Computed values

According to GFN1-xTB (tight binding), SC16 AlAs has a lowest optical phonon at the zone centre (negative if imaginary) of 60.03 cm⁻¹. At the r2SCAN+D3(BJ) level, As2Te5 [C2/m] shows a lowest optical phonon at the zone centre (negative if imaginary) of 32.19 cm⁻¹. At the PET-OMat-S (machine-learned potential) level, Au4Li intermetallic [I4/mmm] shows a lowest optical phonon at the zone centre (negative if imaginary) of 38.72 cm⁻¹. According to GGA-PBEsol, La2GeTiO6 [R-3] has a lowest optical phonon at the zone centre (negative if imaginary) of -127.5 cm⁻¹. At the GGA-PBEsol level, YRh2GeAs [I4mm] shows a lowest optical phonon at the zone centre (negative if imaginary) of 122.4 cm⁻¹. According to rigid-ion Morse (force field), the calcium zinc oxide Ca4ZnO5 [I4] has a lowest optical phonon at the zone centre (negative if imaginary) of 108.1 cm⁻¹. At the r²SCAN level, GaGe2Sb [I-42d] shows a lowest optical phonon at the zone centre (negative if imaginary) of 64.73 cm⁻¹. According to MACE-MPA-0 (machine-learned potential), W2GeSi3 [Cm] has a lowest optical phonon at the zone centre (negative if imaginary) of 124.5 cm⁻¹.